{"compound": "P63/mmc BN(0001) on R-3 MgPdF6(0001)", "method": "r²SCAN+rVV10", "work of interfacial separation [J/m²]": 0.457, "shortest nearest-neighbour distance across the interface [Å]": 2.69, "interfacial dipole shift [eV]": -2.34}
{"compound": "ZrSiS(001) [P4/nmm]/Rb2PaF7(20-1) [C2/c]", "method": "r²SCAN+rVV10", "shortest nearest-neighbour distance across the interface [Å]": 2.25, "interfacial dipole shift [eV]": 0.360}
{"compound": "RuAl(110) [Pm-3m]/K2S(110) [Fm-3m]", "method": "r²SCAN+rVV10", "remark": "this method failed a lab check: work of separation", "work of interfacial separation [J/m²]": 0.998}
{"compound": "Li(110) [Im-3m]/SrHg(110) [Pm-3m]", "method": "r²SCAN+rVV10", "work of interfacial separation [J/m²]": 1.10, "shortest nearest-neighbour distance across the interface [Å]": 2.81, "Φ(Li) − Φ(SrHg) [eV]": 0.411}
{"compound": "Hf(0001) [P63/mmc]/GaP(110) [F-43m]", "method": "r²SCAN+rVV10 with HSE06 band edges", "remark": "this method failed a lab check: a barrier's change between two metals on one substrate", "Schottky barrier height for electrons [eV]": 1.08, "Schottky barrier height for holes [eV]": 1.13}
{"compound": "Fm-3m TbAs(100) on P63/mmc InSe(0001)", "method": "r²SCAN+rVV10", "shortest nearest-neighbour distance across the interface [Å]": 3.31, "interfacial dipole shift [eV]": -0.233}
{"compound": "Au(100) [Fm-3m]/MgTe2(100) [Pa-3], fit 3", "method": "r²SCAN+rVV10 with HSE06 band edges", "remark": "this method failed a lab check: a barrier's change between two metals on one substrate", "Schottky barrier height for electrons [eV]": 1.02, "Schottky barrier height for holes [eV]": 0.720}
{"compound": "NbN(100) [Fm-3m]/CoPt(001) [P4/mmm]", "method": "r²SCAN+rVV10", "work of interfacial separation [J/m²]": 3.11, "shortest nearest-neighbour distance across the interface [Å]": 2.52, "Φ(NbN) − Φ(CoPt) [eV]": -1.90}
{"compound": "Sb(0001) deposited on polar orthorhombic hafnia-structured HfO2(100)", "method": "r²SCAN+rVV10 with HSE06 band edges", "Schottky barrier height for electrons [eV]": 2.58}
{"compound": "In(101) [I4/mmm]/La(0001) [P63/mmc]", "method": "r²SCAN+rVV10", "work of interfacial separation [J/m²]": 1.97, "shortest nearest-neighbour distance across the interface [Å]": 3.25, "Φ(In) − Φ(La) [eV]": 0.630}
{"compound": "PrHg(100) [Pm-3m]/PbS(100) [Fm-3m]", "method": "r²SCAN+rVV10", "shortest nearest-neighbour distance across the interface [Å]": 2.75, "interfacial dipole shift [eV]": -0.937}
{"compound": "Pm-3m MgPd(111) on P-3m1 NiTe2(0001)", "method": "r²SCAN+rVV10", "work of interfacial separation [J/m²]": 1.70, "shortest nearest-neighbour distance across the interface [Å]": 2.66, "Φ(MgPd) − Φ(NiTe2) [eV]": -0.248}